| compound | system | functional | remark | result |
|---|---|---|---|---|
| Pd in the Σ5 (001) twist grain boundary of BCC Mo | most open Mo substitutional site, solute coverage 1/0.99 nm⁻² | r²SCAN | this method missed its lab check | dopant or impurity segregation energy, bulk Mo substitutional site as zero (negative if trapped) -1.05 eV |
| Cr at the Mo(110)/TaN(0001) coincidence interface with Ta-terminated WC-type TaN | substituting for Mo 3.5 Å from the interface plane, one solute atom per 1.05 nm², matched at 15:14 surface cells, rotated by 0.4°, TaN strained by 1.4% and -0.7% | r²SCAN | not checked against measurements; an idealized interface, with no sites tried inside the TaN | dopant or impurity segregation energy, bulk Mo substitutional site as zero (negative if trapped) -0.02 eV |
| zirconium segregated at the Mo(110)∥TiN(001) coincidence interface | substituting for Mo 3.2 Å from the interface plane, one solute atom per 0.84 nm², matched at 12:10 surface cells, rotated by 26.2°, TiN strained by -1.9% and -4.1% | r²SCAN | not checked against measurements; an idealized interface, with no sites tried inside the TiN | dopant or impurity segregation energy, bulk Mo substitutional site as zero (negative if trapped) -0.51 eV |
| Nb at the coincidence interface of Mo(110) with Ti(0001) | one solute atom per 1.05 nm², matched at 15:14 surface cells, rotated by 0.4°, Ti strained by 1.4% and -0.6% | GGA-PBEsol | not checked against measurements; an idealized interface, with no sites tried inside the Ti; the partner has distorted; may depend strongly on the coverage | impurity segregation energy from substitutional solution in bulk molybdenum, energetically most favourable site (negative if bound) -0.36 eV |